[HSE06 on r²SCAN geometries] amorphous InGaZnO4 (cooled at 270 K/ps), O atom (bonded to 2 In, 1 Ga and 1 Zn at 1.96 to 2.23 Å), defect-free, quenched sample 7 (remark: such values missed their lab check; a learned potential made the glass): NQCC C_Q for ¹⁷O = -4.29 MHz